Simulation summary

InGaCdO$_{4}$ in R3m, no. 160, lattice fixed to that of InGaZnO$_{4}$; PET-MAD-S 1.6 (machine-learned potential); minimum optical phonon frequency ω$_{min}$ at the Γ point (imaginary modes negative) 54.87 cm^-1
K$_{4}$Sr$_{4}$AsPBi$_{2}$ in I4mm, no. 107; r²SCAN; minimum optical phonon frequency ω$_{min}$ at the Γ point (imaginary modes negative) -25.63 cm^-1